DFT results

formula & symmetry & case & functional & remark & surface energy [J/m2] \\
\hline
L10 NiFe(110) surface & - & film 8.7 angstroms in thickness & MACE-MPA-0 (machine-learned potential) & - & 2.58 \\
tetragonal RhW(110) surface & No. 123 & film 5.8 angstroms in thickness & SevenNet-l3i5 (machine-learned potential) & - & 2.81 \\
cubic AgNiMg$_2$(110) surface & No. 225 & film 11.1 angstroms in thickness & PBEsol & - & 1.13 \\
tetragonal InCo$_2$Nb$_2$(100) surface & No. 127 & film 3.5 angstroms in thickness & PBEsol & - & 2.41 \\
orthorhombic AlPt$_2$(100) surface & No. 62 & film 5.4 angstroms in thickness & mBEEF & doubtful: it includes the strain energy of another functional's geometry & 1.85 \\
tetragonal Al$_3$Fe$_2$Mn(101) surface & No. 123 & film 5.4 angstroms in thickness & PBEsol & - & 2.46 \\
trigonal Pt$_2$RuSc$_3$(10-10) surface & No. 164 & film 7.9 angstroms in thickness & GAM & doubtful: it includes the strain energy of another functional's geometry & 1.69 \\
tetragonal SnZnTi$_2$(100) surface & No. 139 & film 4.0 angstroms in thickness & PBEsol & - & 1.59 \\
AgSn2Sb & R-3m & (11-20) surface, 4.2 Å film & HSE06 & doubtful: it includes the strain energy of another functional's geometry & 0.36 \\
hexagonal Na$_3$Sr$_3$Sb$_2$Bi(10-10) surface & No. 189 & film 21.3 angstroms in thickness & HSE06 & - & 0.62 \\
Ru2AlP & Cmcm & (100) surface, 4.6 Å film & PBEsol & - & 2.45 \\
monoclinic ordered In$_{0.5}$Ga$_{0.5}$P(010) surface & No. 8 & film 4.0 angstroms in thickness & r2SCAN+SOC & doubtful: it includes the strain energy of another functional's geometry & 0.62 \\
HgGe2S2 & R-3m & (11-20) surface, 7.1 Å film & r²SCAN & - & 0.26 \\
NiCu & C2/m & (001) surface, 8.5 Å film & PBEsol & - & 2.16 \\
TaO & Pm-3m & (110) surface, 15.8 Å film & SevenNet-l3i5 (machine-learned potential) & - & 2.52 \\
CdZn4S2Te3 & R3m & (11-20) surface, 8.3 Å film & r2SCAN+D3(BJ)+SOC & doubtful: it includes the strain energy of another functional's geometry & 0.42 \\